Computed values

At the HSE06 on r2SCAN geometries level, an O atom (bonded to 1 In, 1 Ga and 1 Zn; 2.79 Å from the defect) at an O vacancy (charge +2; the missing O was bonded to 1 In, 1 Ga and 1 Zn; nearest metals In at 2.3 Å, Zn at 2.4 Å, Ga at 2.7 Å, Zn at 2.9 Å and Zn at 3.5 Å) in amorphous InGaZnO4 of low density (4.75 g/cm³) (remark: such values missed their lab check; a learned potential made the glass; includes a lasting rearrangement of the glass) shows a ¹⁷O quadrupole coupling constant (C_Q) of 4.75 MHz.